DFT results

Q: What does optB88-vdW//rev-vdW-DF2 give for the reaction Rh(EtCp)(cod)* → Rh(cyclo[CCH2CH2CHCHCH2CH2CH])(EtCp)* + H* on Rh(211) precovered with 11.2 H per nm² (1.78 nm² cell, cod: 1,5-cyclooctadiene) (remark: the same calculation in rev-vdW-DF2 missed its lab check on clean surfaces' barriers; an adsorbate's ring lies on the surface, and has nearly left its metal; the barrier may be too high, as the path starts above the reactants' lowest state)?
A: The barrier height from the adsorbed reactant to the transition state is 0.93 eV.

Task: estimate the HSE06 on r2SCAN+rVV10 geometries result for O-deficient, Nd-doped monoclinic ZrO2 (P21/c), 6.25% of cation sites holding Nd and 1.56% of O sites empty for charge neutrality (lattice-matched to the polar phase's (001) plane under 0% biaxial strain, own minimum-energy orientation, cation disorder from a single Zr30Nd2O63 SQS) (remark: not checked against measurements; 4f levels left out).
Answer: calculated Eg (counting any defect levels) 5.00 eV

Q: What does PBEsol on HSE06 geometries give for Ca on Ga's site next to Li on Ga's site in β-Ga2O3 [C2/m] (charge -2, spin 1/2, on the Ga site with 4 O at a mean 1.84 Å and the Ga site with 6 O at a mean 2.00 Å, about C1 symmetry, nucleus: Ga with 6 O at 1.84 to 2.12 Å, 4.14 Å from the atom with the most spin)?
A: The e²qQ/h for ⁶⁹Ga is -24.0 MHz and the spin density integrated over the atom's Voronoi cell is 0.001 electrons.

Q: What does optB88-vdW//rev-vdW-DF2 give for the reaction SiF2(CH3)2* → SiF(CH3)2* + F* on Pt(111) (remark: not checked against measurements)?
A: The reaction energy relative to isolated adsorbed species, without coadsorbate interactions is 1.17 eV.

Q: What does r²SCAN give for Mg incorporated on the In sublattice adjacent to Si incorporated on the In sublattice in bixbyite In2O3 (charge 0, C1 symmetry, local vibrational mode: the 6th highest of 6 found about its light atoms, in a phonon gap) (remark: its lab check passed, but had no case like this; the structure may be metastable in r2SCAN; further local modes may be missing; may lie within the host's longitudinal optical band)?
A: The harmonic wavenumber is 273 cm-1 and the harmonic frequency with ²⁶Mg replacing ²⁴Mg at the defect's Mg site is 271 cm-1.

Q: What does r²SCAN give for a Zn atom (bonded to 4 O; 3.88 Å from the defect) (the higher in coupling of 2 such) at an O vacancy (charge 0; the missing O was bonded to 4 Zn; nearest metals Zn at 1.5 Å, Zn at 1.5 Å, Zn at 1.9 Å, Zn at 2.4 Å and Zn at 3.4 Å) in a-GaZnO (Ga:Zn = 1:5) (remark: such values missed their lab check; a learned potential made the glass)?
A: The QCC C_Q for Zn-67 is 16.8 MHz and the asymmetry parameter η of the electric field gradient tensor is 0.37.

Q: What does RPBE//rev-vdW-DF2 give for the reaction Ru(CH2CHCH2)2(cod)* → Ru(CH2CHCH2)(cod)* + CH2CHCH2* on Ru(0001) precovered with 7.5 O per nm² (1.59 nm² cell, cod: 1,5-cyclooctadiene) (remark: any barrier to entering the layer is left out; the saddle is mainly another motion than the bond's breaking)?
A: The transition-state energy referenced to the vapor-phase reactant is 1.29 eV.

Task: estimate the r2SCAN ΔSCF result for Cl incorporated on the C sublattice adjacent to Mg incorporated on the Si sublattice in 4H-SiC (4H polytype, charge +1, on the C site with 4 Si at 1.89 Å and the Si site with 4 C at 1.89 to 1.90 Å, atom: Mg with 3 C at 2.01 Å and 1 Cl at 2.33 Å, part of the defect) (remark: such values missed their lab check, which had only other elements; the frozen core may make Mg's shifts 10 to 20% too large).
Answer: ΔEB(Mg 2p) relative to Mg_Si (q = -2) 1.70 eV, initial-state term of ΔEB(Mg 2p) (reference: Mg on the Si site, defect charge -2) 1.66 eV and final-state component of the Mg 2p CLS (vs. Mg_Si with q = -2) 0.04 eV

Q: What does r²SCAN give for TaC [Fm-3m] (tensile loading in the [110] direction, uniaxial stress state) (remark: past the first instability in r2SCAN)?
A: The Cauchy stress at 40% tensile strain is 63.1 GPa, the Cauchy stress at 42.5% tensile strain is 62.2 GPa and the Cauchy stress at 45% tensile strain is 61.1 GPa.

Q: What does harmonic transition-state theory on rev-vdW-DF2 give for the reaction AlH(Cp)* → Al(Cp)* + H* on Al-terminated NiAl(100) (remark: this method missed its lab check on barriers; an adsorbate's ring lies on the surface, and has nearly left its metal)?
A: The log10 of the forward rate coefficient in s⁻¹ at 200 °C is 7.2, the log10 of the forward rate coefficient in s⁻¹ at 300 °C is 8.3, the log10 of the forward rate coefficient in s⁻¹ at 400 °C is 9.1 and the base-10 logarithm of the per-site reverse rate constant in s⁻¹ at 300 °C and unit coverages is 8.2.

Q: What does LAK with a full core hole on r2SCAN geometries give for an O atom (neighbours Zn at 1.93 Å (which has 4 O), Zn at 1.97 Å (4 O), Zn at 1.98 Å (4 O), Zn at 2.04 Å (4 O)) in amorphous In-Zn oxide (In:Zn = 1:5) (defect-free, quenched sample 3, 1 eV broadening, energy scale calibrated to ZnO's measured peak) (remark: not checked against measurements; a learned potential made the glass)?
A: The absolute height of the 1st of 3 peaks in the oxygen K-edge absorption spectrum is 0.86 Mb, the oxygen K-edge photoabsorption cross section at peak 2 of 3 is 0.94 Mb and the O K-edge XANES peak cross-section (peak 3 of 3) is 0.92 Mb.

Q: What does r²SCAN give for a Zn atom (bonded to 4 O; 2.89 Å from the defect) at an O vacancy with one H 3.8 Å away (charge -1; as H on metal; the missing O was bonded to 2 Ga and 1 Zn; the metals nearest to the vacant site are Zn at 1.7 Å, Ga at 1.8 Å, Zn at 2.1 Å, Zn at 2.4 Å and Zn at 2.8 Å) in a-GaZnO (Ga:Zn = 1:2) (remark: such values missed their lab check; a learned potential made the glass; metals trap two of the electrons, and in HSE06 such forms are almost never as stable as charge +1)?
A: The QCC C_Q for Zn-67 is 24.5 MHz and the asymmetry parameter η of the electric field gradient tensor is 0.59.